First-principles data

formula; symmetry; system; functional; remark; result
Si3CGe2; P3m1; -; optB88-vdW; -; electronic DOS in a window of about ±0.4 eV centered on the Fermi energy 0.124 states/eV per atom
B2 AlRu; -; Nb_Al, dopant: Nb, 6.25%; GGA-PBE; -; electronic DOS in a window of about ±0.4 eV centered on the Fermi energy 0.706 states/eV per atom
InGaTe2; R-3m; -; GGA-PBE; -; electronic DOS in a window of about ±0.4 eV centered on the Fermi energy 0.430 states/eV per atom
TaIn; Pm-3m; -; WC; -; "electronic DOS in a window of about ±0.4 eV centered on the Fermi energy 1.038 states/eV per atom; orientationally averaged unscreened plasma frequency 6.046 eV; (ρλ)_avg over directions 7.273 10⁻¹⁶ Ω m²"
SrAl4; I4/mmm; -; GGA-PBE; -; electronic DOS in a window of about ±0.4 eV centered on the Fermi energy 0.288 states/eV per atom
NbMo2CN2; P3m1; P substituting for C, 1 in 4; GGA-PBE; -; electronic DOS in a window of about ±0.4 eV centered on the Fermi energy 0.354 states/eV per atom
Y2CoGa8; P4/mmm; Ga_i^0, supercell size: 33 atoms; GGA-PBE; -; electronic DOS in a window of about ±0.4 eV centered on the Fermi energy 0.384 states/eV per atom
Hf2Ag; I4/mmm; Sc_Hf, dopant: Sc, 10%; r2SCAN meta-GGA; -; electronic DOS in a window of about ±0.4 eV centered on the Fermi energy 0.454 states/eV per atom
Pd5CdAs; P4/mmm; Cd_i^0, supercell size: 28 atoms; GGA-PBE; -; electronic DOS in a window of about ±0.4 eV centered on the Fermi energy 0.312 states/eV per atom
Co2CrSi; Fm-3m; neutral Co vacancy, 32-atom cell; DFT-LDA; -; "electronic DOS in a window of about ±0.4 eV centered on the Fermi energy 0.838 states/eV per atom; spin polarisation near the Fermi level 58.07 %; total spin moment per cell 28.99 μB; maximum local spin moment 1.902 μB"
rock-salt tantalum carbide; -; O_i^0, supercell size: 32 atoms; GGA-PBE; -; electronic DOS in a window of about ±0.4 eV centered on the Fermi energy 0.293 states/eV per atom
ZrTaC2; R-3m; N_i^0, supercell size: 28 atoms; r2SCAN meta-GGA; -; electronic DOS in a window of about ±0.4 eV centered on the Fermi energy 0.252 states/eV per atom
gold (Au); -; In_Au, dopant: In, 12.5%; LDA (VWN); doubtful: the k-mesh, or the interpolation on it, may be too coarse; electronic DOS in a window of about ±0.4 eV centered on the Fermi energy 0.298 states/eV per atom
Nb3Ni8; C2/m; -; GGA-PBEsol; -; electronic DOS in a window of about ±0.4 eV centered on the Fermi energy 0.603 states/eV per atom
LiPtAl2; Fm-3m; -; DFT-LDA; -; electronic DOS in a window of about ±0.4 eV centered on the Fermi energy 0.214 states/eV per atom
La3TiO6; P-62m; -; r2SCAN meta-GGA; -; "electronic DOS in a window of about ±0.4 eV centered on the Fermi energy 0.379 states/eV per atom; spin polarisation near the Fermi level 59.47 %; maximum local spin moment 0.584 μB"